amorphous Ge40Te21Se18S21 (at.%) was studied in r2SCAN+rVV10 (remark: a learned potential made the glass; its conductivities tend to be high), where its κ_min (Cahill-Pohl, 300 K) equals 0.33 W/(m·K), its Cahill-Pohl lower limit to the thermal conductivity at high T equals 0.34 W/(m·K), its longitudinal sound velocity equals 2.69 km s⁻¹ and its transverse elastic wave velocity equals 1.48 km s⁻¹.

amorphous Si54Li30Al16 oxide was studied in r2SCAN+rVV10 (remark: a learned potential made the glass), where its κ_min (Cahill-Pohl, 300 K) equals 1.1 W/(m·K), its Cahill-Pohl lower limit to the thermal conductivity at high T equals 1.3 W/(m·K), its longitudinal sound velocity equals 5.86 km s⁻¹ and its transverse elastic wave velocity equals 3.53 km s⁻¹.

amorphous Si50B25Na25 oxide was studied in r2SCAN+rVV10 (remark: a learned potential made the glass; the cells have voids), where its κ_min (Cahill-Pohl, 300 K) equals 0.92 W/(m·K), its Cahill-Pohl lower limit to the thermal conductivity at high T equals 1.0 W/(m·K), its longitudinal sound velocity equals 4.95 km s⁻¹ and its transverse elastic wave velocity equals 2.85 km s⁻¹.

amorphous (B2O3)0.468(SiO2)0.387(Y2O3)0.145 was studied in r2SCAN+rVV10 (remark: a learned potential made the glass), where its κ_min (Cahill-Pohl, 300 K) equals 1.1 W/(m·K), its Cahill-Pohl lower limit to the thermal conductivity at high T equals 1.2 W/(m·K), its longitudinal sound velocity equals 5.43 km s⁻¹ and its transverse elastic wave velocity equals 3.11 km s⁻¹.

amorphous As19Sb22Se59 (at.%) was studied in r2SCAN+rVV10 (remark: a learned potential made the glass; its conductivities tend to be high), where its κ_min (Cahill-Pohl, 300 K) equals 0.26 W/(m·K), its Cahill-Pohl lower limit to the thermal conductivity at high T equals 0.26 W/(m·K), its longitudinal sound velocity equals 2.22 km s⁻¹ and its transverse elastic wave velocity equals 1.17 km s⁻¹.

amorphous (In2O3)0.434(WO3)0.264(Al2O3)0.116(SiO2)0.186 was studied in r2SCAN+rVV10 (remark: a learned potential made the glass), where its κ_min (Cahill-Pohl, 300 K) equals 0.83 W/(m·K), its Cahill-Pohl lower limit to the thermal conductivity at high T equals 0.91 W/(m·K), its longitudinal sound velocity equals 4.61 km s⁻¹ and its transverse elastic wave velocity equals 2.32 km s⁻¹.

Within r2SCAN+rVV10, amorphous SiO2–TiO2 (95 mol% SiO2, 5 mol% TiO2) (remark: a learned potential made the glass; the cells have voids) is found to have a κ_min (Cahill-Pohl, 300 K) of 1.0 W/(m·K), a Cahill-Pohl lower limit to the thermal conductivity at high T of 1.2 W/(m·K), a longitudinal sound velocity of 5.79 km s⁻¹ and a transverse elastic wave velocity of 3.52 km s⁻¹.

amorphous As26S74 (at.%) was studied in r2SCAN+rVV10 (remark: a learned potential made the glass; its conductivities tend to be high), where its κ_min (Cahill-Pohl, 300 K) equals 0.32 W/(m·K), its Cahill-Pohl lower limit to the thermal conductivity at high T equals 0.33 W/(m·K), its longitudinal sound velocity equals 2.56 km s⁻¹ and its transverse elastic wave velocity equals 1.36 km s⁻¹.

Within r2SCAN+rVV10, amorphous Zr0.69Hf0.24Al0.07O0.79N0.79 (remark: a learned potential made the glass) is found to have a κ_min (Cahill-Pohl, 300 K) of 1.0 W/(m·K), a Cahill-Pohl lower limit to the thermal conductivity at high T of 1.2 W/(m·K), a longitudinal sound velocity of 5.85 km s⁻¹ and a transverse elastic wave velocity of 3.09 km s⁻¹.

Within r2SCAN+rVV10, amorphous Sb22As18Se60 (remark: a learned potential made the glass; its conductivities tend to be high) is found to have a κ_min (Cahill-Pohl, 300 K) of 0.26 W/(m·K), a Cahill-Pohl lower limit to the thermal conductivity at high T of 0.26 W/(m·K), a longitudinal sound velocity of 2.21 km s⁻¹ and a transverse elastic wave velocity of 1.14 km s⁻¹.

Within r2SCAN+rVV10, amorphous (Ga2O3)0.538(SiO2)0.462 (remark: a learned potential made the glass) is found to have a κ_min (Cahill-Pohl, 300 K) of 0.97 W/(m·K), a Cahill-Pohl lower limit to the thermal conductivity at high T of 1.1 W/(m·K), a longitudinal sound velocity of 5.10 km s⁻¹ and a transverse elastic wave velocity of 2.81 km s⁻¹.

Within r2SCAN+rVV10, amorphous Al69Si31 oxide (remark: a learned potential made the glass) is found to have a κ_min (Cahill-Pohl, 300 K) of 1.3 W/(m·K), a Cahill-Pohl lower limit to the thermal conductivity at high T of 1.6 W/(m·K), a longitudinal sound velocity of 7.09 km s⁻¹ and a transverse elastic wave velocity of 3.96 km s⁻¹.